orthorhombic HfO2 (Pca21), Hf-site Al next to Hf-site Ta, charge +1, spin 1/2, about C1 symmetry, nucleus: O with 3 Hf at 2.02 to 2.22 Å, 2.68 Å from the atom with the most spin / r²SCAN on HSE06 geometries (remark: the electron may be partly the host's own; in a test radical the isotropic part was over 25% off the all-electron value) / ¹⁷O Fermi contact term: -13.9 MHz / ¹⁷O anisotropic hfi parameter (A∥ − a)/2: -11.3 MHz